Within r2SCAN+rVV10, As<sub>2</sub>F<sub>6</sub>Hg<sub>6</sub>S<sub>2</sub>Si in P3m1 is found to have a calculated ΔE (lowest direct gap − fundamental gap, free-standing 1L) of 0.17 eV, an IP of the freestanding monolayer of 6.00 eV, a ΔE<sub>vac</sub> across an isolated layer of 0.12 eV, a calculated E<sub>g</sub>(monolayer) − E<sub>g</sub>(bulk) of 0.98 eV and a net sheet magnetisation of a free-standing layer of 0 μB per nm².
Ge<sub>5</sub>S<sub>6</sub>Tl<sub>2</sub> in P2<sub>1</sub>/c was studied in vdW-DF3-opt2, where its calculated ΔE (lowest direct gap − fundamental gap, free-standing 1L) equals 0.12 eV, its IP of the freestanding monolayer equals 4.12 eV, its ΔE<sub>vac</sub> across an isolated layer equals 0.00 eV, its calculated E<sub>g</sub>(monolayer) − E<sub>g</sub>(bulk) equals 0.39 eV and its net sheet magnetisation of a free-standing layer equals 0 μB per nm².
BrInPb<sub>2</sub>Te<sub>2</sub> in Cmcm was studied in r2SCAN+rVV10, where its calculated ΔE (lowest direct gap − fundamental gap, free-standing 1L) equals 0.00 eV, its IP of the freestanding monolayer equals 4.14 eV, its ΔE<sub>vac</sub> across an isolated layer equals 0.00 eV, its calculated E<sub>g</sub>(monolayer) − E<sub>g</sub>(bulk) equals 0.94 eV and its net sheet magnetisation of a free-standing layer equals 0 μB per nm².
Within DFT-r2SCAN, HI<sub>5</sub>Mo<sub>3</sub>O in C2/c is found to have a calculated ΔE (lowest direct gap − fundamental gap, free-standing 1L) of 0.01 eV, an IP of the freestanding monolayer of 5.33 eV, a ΔE<sub>vac</sub> across an isolated layer of 0.00 eV, a calculated E<sub>g</sub>(monolayer) − E<sub>g</sub>(bulk) of 0.08 eV and a net sheet magnetisation of a free-standing layer of 0 μB per nm².